At the PET-OMat-S (machine-learned potential) level, LuC2 (lutetium carbide) (#15) shows a G_VRH of 47.21 GPa, a polycrystalline Young's modulus (Hill) of 122.4 GPa, a Poisson's ratio (Hill) of 0.296, a longitudinal sound velocity vl (polycrystalline) of 4.383 km s⁻¹, a transverse wave speed cT in a polycrystalline solid of 2.360 km s⁻¹ and a Debye temperature (elastic) of 333.6 K.